1. KBa₄Bi₃O in #140: r²SCAN+rVV10 density 6.06 g cm⁻³, energy above the convex hull of competing phases -35 meV/atom, E_coh 3.75 eV/atom
2. Ta3C in Immm: r2SCAN density 15.16 g cm⁻³, energy above the convex hull of competing phases 187 meV/atom, E_coh 8.21 eV/atom, density of states at the Fermi level 0.49 per eV per atom